HSE gives Co on Lu's site in LuBi3O6 (R-3) (site 3a at 0 0 0) (remark: further charges may be stable) a (4+/0) charge transition level above the VBM of 0.35 eV, a (4+/0) charge transition level below the CBM of 3.11 eV, a (0/-) charge transition level above the VBM of 0.99 eV and a (0/-) charge transition level below the CBM of 2.47 eV.
r²SCAN predicts that a (100) slab of Cr3Si-type Nb3Si (top layer a half-occupied layer of Nb, then Nb2Si) has a surface energy averaged over both terminations of 2.27 J m⁻² and a mean tensile surface stress averaged over in-plane directions of 2.7 N/m.
r²SCAN gives a (100) slab of BaIrIn4 (Pmma) (top layer In, then In and BaIrIn and, on the other side, top layer In, then BaIrIn) a surface energy averaged over both terminations of 0.95 J m⁻² and a mean tensile surface stress averaged over in-plane directions of -0.1 N/m.
r2SCAN with HSE06 band edges gives the H interstitial (H_i) in lanthanum oxyorthosilicate (P21/c) (at the chemical potential limit most favorable to the defect) (remark: further charges may be stable) a formation energy in the +1 charge state with the Fermi level at the valence band maximum of -1.95 eV and a formation energy in the -1 charge state with the Fermi level at the valence band maximum of 5.82 eV.
r²SCAN predicts that the (001) surface of Y2FeCoGe2C (Cm) (ending in YGe over Co) has a WF of 3.14 eV.
r2SCAN+rVV10 gives the (011) surface of ZrSnF6 (P2/c) (ending in F over F and ZrF) a Δz of surface F (positive away from the slab center) of -0.03 Å.
HSE gives a (100) slab of Rb2NaMnO4 (P21/m) (top layer Na, then 2 O, from the bulk band edges) an ionization energy of 4.61 eV.
r2SCAN with HSE06 band edges gives a vacant Ge site (Va_Ge) in ternary skutterudite Ge3Ir2S3 (Wyckoff site 18f, x = 0.02, y = 0.18, z = 0.34) a zero-phonon line energy E_ZPL for capture of an electron by the defect with charge -1 of 0.93 eV, a relaxation energy for electron capture in charge state -1 of 0.12 eV, a ⟨ħω⟩ (e⁻ capture, initial q = -1) of 31 meV, a lower bound to the Huang-Rhys S factor for electron capture at a centre in charge state -1 of 3.9, a classical electron capture barrier for charge state -1 of 1.37 eV and an E_em (radiative e⁻ capture, initial charge -1) of 0.81 eV.
r2SCAN with HSE06 band edges gives a F-on-O substitution (F_O) in strontium hydroxide (Pnma) (4c site at fractional coordinates (0.39, 0.25, 0.35), growth optimized for forming this defect) a formation energy in the +1 charge state with the Fermi level at the valence band maximum of -2.27 eV and a formation energy in the -1 charge state with the Fermi level at the valence band maximum of 5.93 eV.
r2SCAN with HSE06 band edges gives F on N's site in Ta3N5 (Cmcm) (site 8f at 0 0.05 0.12) (remark: further charges may be stable) a (2+/+) charge transition level above the VBM of 2.22 eV, a (2+/+) charge transition level below the CBM of 0.01 eV, a (+/0) charge transition level above the VBM of 2.23 eV and a (+/0) charge transition level below the CBM of 0.00 eV.
r²SCAN predicts that a (001) slab of Tm2Pt (Pnma) (top layer Tm, then Pt) has a surface energy per unit area of 1.13 J m⁻².
r²SCAN predicts that a Na–vacancy defect pair (Na_Mg–Va_O) in periclase (magnesium oxide) has an association energy (positive means attraction) for (Na_Mg–Va_O) (q = +1) from Na_Mg (q = -1) + Va_O (q = +2) of 1.31 eV, an association energy (positive means attraction) for (Na_Mg–Va_O) (q = 0) from Na_Mg (q = -1) + Va_O (q = +1) of 0.73 eV and an association energy (positive means attraction) for (Na_Mg–Va_O) (q = -1) from Na_Mg (q = -1) + Va_O (q = 0) of 0.06 eV.
r2SCAN+U predicts that a (001) slab of cerium(III) phosphate (P21/c) (top layer O, then 2 O, from the bulk band edges) has an electron affinity χ of 3.50 eV.
HSE predicts that Si vacancy in CaAl2SiO6 (Cc) (remark: further charges may be stable) has a (2+/+) charge transition level above the VBM of 0.00 eV, a (2+/+) charge transition level below the CBM of 6.64 eV, a (+/-) charge transition level above the VBM of 2.02 eV, a (+/-) charge transition level below the CBM of 4.63 eV, a (-/3-) charge transition level above the VBM of 2.86 eV and a (-/3-) charge transition level below the CBM of 3.79 eV.
HSE gives a N-on-O substitution (N_O) in zircon-type hafnium silicate a luminescence band width at room temperature for capture of an electron by the defect with charge 0 of 0.79 eV.
r2SCAN+rVV10 with HSE06 band edges gives Te on the Tl site (Te_Tl) in TlAgTe (Pnma) (at the chemical potential limit most favorable to the defect) a formation energy in the +1 charge state with the Fermi level at the valence band maximum of 0.78 eV and a formation energy in the -1 charge state with the Fermi level at the valence band maximum of 1.22 eV.
r2SCAN with HSE06 band edges gives a N-on-Se substitution (N_Se) in ordered AgBSe0.5S1.5 (C2) (at the chemical potential limit most favorable to the defect) a formation energy with the Fermi level at midgap of 2.04 eV.
r2SCAN+rVV10 predicts that a neutral vacant Se site (Va_Se) in ordered Cd0.25Zn0.75Se (P-4m2) (at (0, 0.5, 0.14), Wyckoff 2g, in the Se-rich regime) has an unrelaxed E_form of 4.19 eV and a variation of the total magnetic moment of 0.0 μB.
HSE gives a Mg–H defect pair (Mg_Si–H_i) in beta-silicon nitride a metastable (-/2-) charge transition level above the VBM of 5.77 eV, a metastable (-/2-) charge transition level below the CBM of 0.01 eV, a metastable (2-/3-) charge transition level above the VBM of 3.58 eV and a metastable (2-/3-) charge transition level below the CBM of 2.19 eV.
HSE predicts that a vacant Ca site (Va_Ca) in ordered Sr0.5Ca0.5Se (P4/nmm) (remark: further charges may be stable) has a (2+/0) charge transition level above the VBM of 0.60 eV, a (2+/0) charge transition level below the CBM of 2.40 eV, a (0/2-) charge transition level above the VBM of 0.68 eV and a (0/2-) charge transition level below the CBM of 2.32 eV.
DD-RSH-CAM predicts that Mg on the Zn site (Mg_Zn) in ordered Mg0.5Zn0.5S (P-4m2) (remark: further charges may be stable) has a (2+/0) charge transition level above the VBM of 0.12 eV and a (2+/0) charge transition level below the CBM of 4.59 eV.
r2SCAN with HSE06 band edges predicts that a Gd-on-Ba substitution (Gd_Ba) in BaZr2F10 (C2/c) (remark: further charges may be stable) has a zero-phonon line energy E_ZPL for capture of a hole by the defect with charge 0 of 6.32 eV, a Franck-Condon shift d_FC for capture of a hole by a center of charge 0 of 1.51 eV, a mean phonon energy E_ph for capture of a hole by the 0 charge state of 57 meV, a lower bound on the Huang–Rhys factor S for hole capture in charge state 0 of 26.4, a classical hole capture barrier from the configuration coordinate diagram (initial charge 0) of 3.81 eV and an emission maximum assuming radiative hole capture by a center of charge 0 of 4.81 eV.
r2SCAN+rVV10 predicts that GeSi2As3 (C2/m) has an energy cost of exfoliation per unit area (ΔE_exf) of 17.2 meV/Å^2, an exfoliation energy per atom of 58 meV atom⁻¹, a monolayer ionization energy of 5.65 eV and an electron affinity of the monolayer of 3.87 eV.
r2SCAN+rVV10 gives Sr2PtZn (R3m) a theoretical E_gap with SO coupling of 0.00 eV.